vdW-DF-C09 predicts that trigonal Zn2SeTe in P3m1 has a volume of 25 Å³/atom.